When AlInN₂ (space group Pmc2₁) (-2.4% biaxial strain in the (010) plane, other dimensions held) is calculated with WC, the calculated electronic band gap is 1.63 eV. In experiments on Al0.5In0.5N (alloy, wurtzite, P63mc), the optical gap is 2.56 eV (film, sputtered on sapphire, degenerate n-type 10^20-10^21 cm-3, Burstein-Moss shifted).

When CuInSb₂ (space group P2/m) (on the lattice of InAuSb2) is calculated with DFT-HSE06, the calculated electronic band gap is 0.00 eV.

When MnHg₂MgTe₄ (space group P4̄m2) is calculated with DFT-r2SCAN (remark: not the ground state), the calculated electronic band gap is 0.52 eV.

When CsLaIn2I6 (space group R3) (+0.8% biaxial strain in the (0001) plane) is calculated with HSE03, the calculated electronic band gap is 2.86 eV.

We ran vdW-DF3-opt2 on W₃PN₂ (space group R32) and found that its calculated electronic band gap is 0.00 eV.

When europium polonide (space group Fm3̄m) is calculated with HSE12 (remark: doubtful), the calculated electronic band gap is 1.49 eV.

When MgTaAu2 (space group I4/mmm) is calculated with vdW-DF-cx, the calculated electronic band gap is 0.00 eV.

When LaInTe2 (space group R3m) (+1% uniaxial strain along [11-20]) is calculated with DFT-PBEsol, the calculated electronic band gap is 0.33 eV.